Simulation summary

compound, system, functional, remark, ¹¹⁵In C_Q [MHz]
a-InGaZnO4 model prepared by cooling at 270 K/ps, "In atom (bonded to 6 O at 2.11 to 2.35 Å), defect-free, quenched sample 7", HSE06 on r2SCAN geometries, "such values missed their lab check, which had only other elements; a learned potential made the glass", -190